1. Rb3(AsF6)F (P4/mbm): r2SCAN energy above hull 83 meV/atom, cohesive energy 3.67 eV/atom, density 3.93 g/cm³